DFT results

We ran DFT-r2SCAN on Tm$_{2}$NiAs$_{2}$ (P6$_{3}$/mmc, No. 194) and found that its unscreened plasma frequency is 2.10 eV, its root-mean-square Fermi velocity is 4.03 ×10⁵ m/s, its λ × ρ$_{0}$ is 48.8 ×10⁻¹⁶ Ω m², its minimum plasma frequency is 1.71 eV, its maximum plasma frequency is 2.27 eV and its resistivity × MFP along the best axis is 43.9 ×10⁻¹⁶ Ω m².

When SrAg$_{4}$Sn$_{2}$ (P4$_{2}$/mnm, No. 136) is calculated with DFT-r2SCAN, the unscreened plasma frequency is 4.23 eV, the root-mean-square Fermi velocity is 5.70 ×10⁵ m/s, the λ × ρ$_{0}$ is 16.9 ×10⁻¹⁶ Ω m², the minimum plasma frequency is 3.83 eV, the maximum plasma frequency is 4.93 eV and the resistivity × MFP along the best axis is 13.2 ×10⁻¹⁶ Ω m².

We ran DFT-r2SCAN on PtAu$_{2}$Zn (P4/mmm, No. 123) and found that its unscreened plasma frequency is 5.07 eV, its root-mean-square Fermi velocity is 9.65 ×10⁵ m/s, its λ × ρ$_{0}$ is 19.3 ×10⁻¹⁶ Ω m², its minimum plasma frequency is 3.73 eV, its maximum plasma frequency is 5.62 eV and its resistivity × MFP along the best axis is 15.8 ×10⁻¹⁶ Ω m².

When CaScZr$_{2}$N$_{4}$ (Imma, No. 74) is calculated with DFT-r2SCAN, the unscreened plasma frequency is 4.69 eV, the root-mean-square Fermi velocity is 8.10 ×10⁵ m/s, the λ × ρ$_{0}$ is 18.2 ×10⁻¹⁶ Ω m², the minimum plasma frequency is 4.46 eV, the maximum plasma frequency is 4.82 eV and the resistivity × MFP along the best axis is 17.4 ×10⁻¹⁶ Ω m².